According to r2SCAN, averaged at 300 K, Ba2CsO10Ta3 (P4/mmm) has a mean hole effective mass m_h* of 1.97 m_0. At the r2SCAN, averaged at 300 K level, KYTe2 (R-3m) shows a mean hole effective mass m_h* of 0.553 m_0. According to r2SCAN, averaged at 300 K, ZnAl2Te4 (I-4) has a mean hole effective mass m_h* of 0.712 m_0. At the r2SCAN, averaged at 300 K level, wurtsalt N2ZnZr (P3m1) shows a mean hole effective mass m_h* of 0.61 m_0. At the a calculation of effective masses (r2SCAN on HSE06's structure, without spin-orbit coupling) level, indium antimonate (InSbO4) (P2/c) shows a mean hole effective mass m_h* of 4.79 m_0, a m*_DOS,e of 0.23 m_0, an effective electron mass m_n* in the direction of lowest mass of 0.21 m_0, an electron effective mass in the heaviest direction of 0.25 m_0, an energy of the next band above the CBM at the same k-point, relative to the CBM of 4.28 eV and a m*_DOS,h of 8.42 m_0. At the r2SCAN+rVV10, averaged at 300 K level, Cd7In2Te10 (C2) shows a mean hole effective mass m_h* of 0.84 m_0. According to r2SCAN+rVV10, averaged at 300 K, CdKPS4 (I-4) has a mean hole effective mass m_h* of 0.94 m_0. At the a calculation of effective masses (r2SCAN on HSE06's structure, without spin-orbit coupling) level, Cs2H6RhTl (Fm-3m) shows a mean hole effective mass m_h* of 6.33 m_0, a m*_DOS,e of 6.10 m_0, an effective electron mass m_n* in the direction of lowest mass of 0.52 m_0, an electron effective mass in the heaviest direction of 0.52 m_0, an energy of the next band above the CBM at the same k-point, relative to the CBM of 0.00 eV and a m*_DOS,h of 6.68 m_0. According to r2SCAN, averaged at 300 K, tin monoselenide (SnSe) (P2_1/m) has a mean hole effective mass m_h* of 0.16 m_0. In experiments on SnSe (orthorhombic, Pnma), the hole mass is 0.15 m_e (density-of-states). At the a calculation of effective masses (r2SCAN on HSE06's structure, without spin-orbit coupling) level, Zn2As2O7 (C2/m) shows a mean hole effective mass m_h* of 1.61 m_0, a m*_DOS,e of 0.31 m_0, an effective electron mass m_n* in the direction of lowest mass of 0.31 m_0, an electron effective mass in the heaviest direction of 0.33 m_0, an energy of the next band above the CBM at the same k-point, relative to the CBM of 4.56 eV and a m*_DOS,h of 2.24 m_0. According to r2SCAN+rVV10, averaged at 300 K, monoclinic lithium metatitanate has a mean hole effective mass m_h* of 1.90 m_0. According to r2SCAN+rVV10, averaged at 300 K, Cl6Cs2CuSb (Fm-3m) has a mean hole effective mass m_h* of 0.46 m_0. At the r2SCAN+rVV10, averaged at 300 K level, InI (Cmcm) shows a mean hole effective mass m_h* of 0.25 m_0. At the a calculation of effective masses (r2SCAN on HSE06's structure, without spin-orbit coupling) level, bismuth niobate (BiNbO4) (C2/c) shows a mean hole effective mass m_h* of 0.87 m_0, a m*_DOS,e of 2.929 m_0, an effective electron mass m_n* in the direction of lowest mass of 0.629 m_0, an electron effective mass in the heaviest direction of 8.828 m_0, an energy of the next band above the CBM at the same k-point, relative to the CBM of 0.60 eV and a m*_DOS,h of 1.919 m_0. At the a calculation of effective masses (r2SCAN on HSE06's structure, without spin-orbit coupling) level, AlSbSe2Zn2 (Imm2) shows a mean hole effective mass m_h* of 0.37 m_0, a m*_DOS,e of 0.13 m_0, an effective electron mass m_n* in the direction of lowest mass of 0.13 m_0, an electron effective mass in the heaviest direction of 0.15 m_0, an energy of the next band above the CBM at the same k-point, relative to the CBM of 1.76 eV and a m*_DOS,h of 1.72 m_0. At the a calculation of effective masses (r2SCAN on HSE06's structure, without spin-orbit coupling) level, TlRa2NbO6 (Fm-3m) shows a mean hole effective mass m_h* of 0.83 m_0, a m*_DOS,e of 0.68 m_0, an effective electron mass m_n* in the direction of lowest mass of 0.33 m_0, an electron effective mass in the heaviest direction of 0.33 m_0, an energy of the next band above the CBM at the same k-point, relative to the CBM of 1.58 eV and a m*_DOS,h of 8.69 m_0. At the a calculation of effective masses (r2SCAN on HSE06's structure, without spin-orbit coupling) level, InSnSbO6 (Cm) shows a mean hole effective mass m_h* of 4.87 m_0, a m*_DOS,e of 0.27 m_0, an effective electron mass m_n* in the direction of lowest mass of 0.24 m_0, an electron effective mass in the heaviest direction of 0.32 m_0, an energy of the next band above the CBM at the same k-point, relative to the CBM of 3.39 eV and a m*_DOS,h of 10.49 m_0. According to r2SCAN+rVV10, averaged at 300 K, tetragonal TlInSe2 (I4/mcm) has a mean hole effective mass m_h* of 0.48 m_0. At the r2SCAN, averaged at 300 K level, Na2O7SrTa2 (I4/mmm) shows a mean hole effective mass m_h* of 3.41 m_0. According to a calculation of effective masses (r2SCAN on HSE06's structure, without spin-orbit coupling), hafnium germanate (HfGeO4) (I4_1/a) has a mean hole effective mass m_h* of 3.27 m_0, a m*_DOS,e of 2.62 m_0, an effective electron mass m_n* in the direction of lowest mass of 0.70 m_0, an electron effective mass in the heaviest direction of 2.30 m_0, an energy of the next band above the CBM at the same k-point, relative to the CBM of 0.77 eV and a m*_DOS,h of 9.67 m_0. At the r2SCAN+rVV10, averaged at 300 K level, RbICl2 (R-3m) shows a mean hole effective mass m_h* of 1.37 m_0. According to r2SCAN+rVV10, averaged at 300 K, Mn3S2Se (P6_3/mmc) has a mean hole effective mass m_h* of 0.54 m_0. At the r2SCAN+rVV10, averaged at 300 K level, CrLiS2 (P-3m1) shows a mean hole effective mass m_h* of 1.48 m_0. At the r2SCAN+rVV10, averaged at 300 K level, FeLiSe2 (I-42d) shows a mean hole effective mass m_h* of 1.03 m_0.